Computed values

DFT-r2SCAN run on CuLaPb (P63mc), +1.5% biaxial strain parallel to (10-10), zero out-of-plane strain finished: average distance from each atom to its closest neighbor = 2.902 angstrom, shortest Cu nearest-neighbour distance = 2.777 angstrom, first-shell Cu bond distance (max.) = 3.483 angstrom
DFT-r2SCAN run on V3Ni (Pm-3n), -3% uniaxial strain along [111], other dimensions held finished: average distance from each atom to its closest neighbor = 2.361 angstrom, shortest Ni nearest-neighbour distance = 2.550 angstrom, first-shell Ni bond distance (max.) = 2.588 angstrom
DFT-r2SCAN run on Ba5Se4Te (I4/m), same cell size and shape as Sr5Se4Te finished: average distance from each atom to its closest neighbor = 3.135 angstrom, mean Ba-site bond distance (CN = 6) = 3.187 angstrom
DFT-r2SCAN run on C3HfTiW2 (Cm), same cell size and shape as TiNbW2C3 finished: average distance from each atom to its closest neighbor = 2.114 angstrom, mean Hf-site bond distance (CN = 5) = 2.227 angstrom
DFT-HSE06 run on O5Ta2 (C2/m), +4.5% shear, axes [001] and [010] finished: average distance from each atom to its closest neighbor = 1.870 angstrom, shortest Ta nearest-neighbour distance = 1.847 angstrom, first-shell Ta bond distance (max.) = 2.072 angstrom
DFT-r2SCAN run on Ag2Ba2GaPbZn4 (C2), [010] axis strained by -2.4%, remaining dimensions unchanged finished: average distance from each atom to its closest neighbor = 2.778 angstrom, shortest Ga nearest-neighbour distance = 2.480 angstrom, first-shell Ga bond distance (max.) = 2.615 angstrom
DFT-r2SCAN run on S5SrY4 (R-3m), same cell size and shape as SrY4Se5 finished: average distance from each atom to its closest neighbor = 2.893 angstrom, mean S-site bond distance (CN = 6) = 2.928 angstrom
DFT-PBEsol run on Co2Mn3Ni7 (Pmmm), [100] axis strained by -2.25%, remaining dimensions unchanged finished: average distance from each atom to its closest neighbor = 2.431 angstrom, shortest Co nearest-neighbour distance = 2.421 angstrom, first-shell Co bond distance (max.) = 2.481 angstrom
DFT-HSE06 run on BaGeO6Os (P312), +2.4% shear, axes [1-100] and [11-20] finished: average distance from each atom to its closest neighbor = 1.989 angstrom, shortest Ba nearest-neighbour distance = 2.743 angstrom, first-shell Ba bond distance (max.) = 2.783 angstrom
DFT-r2SCAN run on O3PbRh (P63/mmc), same cell size and shape as BaRhO3 finished: average distance from each atom to its closest neighbor = 2.182 angstrom, mean Pb-site bond distance (CN = 12) = 2.962 angstrom
r2SCAN+rVV10 run on CrSSe (P3m1), same cell size and shape as VSeS finished: average distance from each atom to its closest neighbor = 2.370 angstrom, mean Cr-site bond distance (CN = 6) = 2.405 angstrom
r2SCAN+D3(BJ) run on PbLi4P2 (Cmmm) (remark: doubtful) finished: average distance from each atom to its closest neighbor = 2.438 angstrom
DFT-r2SCAN run on Sr3CaO12 (C2), +5.4% shear strain between [010] and [001] finished: average distance from each atom to its closest neighbor = 1.713 angstrom, shortest Ca nearest-neighbour distance = 2.359 angstrom, first-shell Ca bond distance (max.) = 2.428 angstrom
DFT-r2SCAN run on Mg3RuPd2Pb3 (P-62m), on the lattice of Mg3RuPd2Sn3 finished: average distance from each atom to its closest neighbor = 2.782 angstrom, mean Pb-site bond distance (CN = 4) = 2.728 angstrom
DFT-r2SCAN run on CaFeOTe (P21/m), +2% biaxial strain parallel to (001), zero out-of-plane strain finished: average distance from each atom to its closest neighbor = 2.319 angstrom, shortest Ca nearest-neighbour distance = 2.354 angstrom, first-shell Ca bond distance (max.) = 2.355 angstrom
DFT-PBEsol run on AlCrNi6 (P4/mmm), same cell size and shape as CrNi6Sn finished: average distance from each atom to its closest neighbor = 2.506 angstrom, mean Al-site bond distance (CN = 12) = 2.562 angstrom